Within PBEsol, W_C in 4H-SiC (4H, W on the C(h) site, relaxed off-center into an interstitial–vacancy-like configuration, q = +3, 1 unpaired electron) (remark: from a small supercell, whose images affect the defect strongly) is found to have a distance from W to C (the 2 nearest C among the neighbors of W and of its starting site) of 2.17 Å, a stretching force constant between W and C (the 2 nearest C among the neighbors of W and of its starting site) of 11.3 eV/Å², a distance from W to Si (the nearest Si among the neighbors of W and of its starting site) of 2.25 Å, a stretching force constant between W and Si (the nearest Si among the neighbors of W and of its starting site) of 18.8 eV/Å², a distance from W to Si (the 2nd to 3rd nearest Si among the neighbors of W and of its starting site) of 2.36 Å and a stretching force constant between W and Si (the 2nd to 3rd nearest Si among the neighbors of W and of its starting site) of 12.0 eV/Å².